DFT results

Task: estimate the DFT-r2SCAN result for a (010)-oriented surface of monoclinic In3AlGaN2As3 (Cm) (7.8 Å thick film).
Answer: calculated smallest direct gap 1.009 eV

Measurements on bulk PbWO4 (scheelite, I41/a) find a band gap of 3.9 eV.
Q: What does PBE0@PBE give for a (001)-oriented surface of scheelite-type lead tungstate (6.0 Å thick film)?
A: The calculated smallest direct gap is 4.814 eV.

Q: What does DFT-HSE06 give for orthorhombic Sn2SSe (Pmn21)?
A: The calculated smallest direct gap is 1.481 eV.

Q: What does HSE06@PBE give for rhombohedral Hg3B2O6 (R-3c)?
A: The calculated smallest direct gap is 3.754 eV.

Task: estimate the HSE06@PBE result for a (11-20)-oriented surface of rhombohedral NaTaN2 (R-3m) (7.8 Å thick film).
Answer: calculated smallest direct gap 2.091 eV

Task: estimate the HSE06@PBE result for monoclinic Sn4Se5S3 (Cm).
Answer: calculated smallest direct gap 1.492 eV

Task: estimate the DFT-PBEsol result for a slab cut parallel to the (110) plane of SnPtTe4 (slab thickness ca. 11 Å, Miller indices {100} referred to the underlying cubic lattice) (remark: doubtful: the gap is so narrow that the bands may be crossed or inverted).
Answer: calculated smallest direct gap 0.077 eV

Task: estimate the GLLB-SC result for W2SSe3 (P2/m).
Answer: calculated smallest direct gap 1.532 eV

Q: What does PBE+D3(BJ) give for a nanosheet of 1T-platinum diselenide (layer count 1)?
A: The calculated smallest direct gap is 1.561 eV.

Q: What does DFT-r2SCAN give for the (11-20) surface of CdZnO2 (P3m1) (6.8 Å film)?
A: The calculated smallest direct gap is 1.210 eV.

In the lab, bulk ZnS (2H, P63mc) shows a band gap of 3.91 eV (2 K, gap at Gamma).
Q: What does PBE0@PBE give for a (10-10)-oriented surface of wurtzite zinc sulfide (P63mc) (13.1 Å thick film)?
A: The calculated smallest direct gap is 4.233 eV.

Q: What does DFT-PBEsol give for a (10-10)-oriented surface of wurtzite SiGe (13.6 Å film with H-terminated surfaces)?
A: The calculated smallest direct gap is 0.616 eV.